Calculations on cubic Rh4LaMg (F-43m) with GGA-PBEsol yield a wavenumber of the lowest-lying optical phonon at the Brillouin zone centre (negative if imaginary) of 49.33 cm⁻¹, an electron-phonon coupling strength λ of 0.707 and an electron mean free path (EMFP) at 300 K of 2.415 nm. With HSE06 hybrid DFT, we obtain for tetragonal BiAuCu2Se4 (I-42m) a computed bandgap energy of 0.00 eV. In the lab, unstrained ZnO (wurtzite, P63mc) shows a band gap of 3.37 eV (bulk). With HSE06 hybrid DFT, we obtain for wurtzite ZnO (P63mc) (-0.8% biaxial strain in the (11-20) plane) a computed bandgap energy of 2.35 eV. With r2SCAN meta-GGA, we obtain for orthorhombic Ir5Ta (Cmmm) (remark: without LO-TO splitting) a highest-frequency Γ mode without LO–TO splitting of 209 cm⁻¹.